First-principles data

Q: What does SevenNet-l3i5 (machine-learned potential) give for In4GaAs5 in R3m?
A: The volume is 29 Å³ per atom.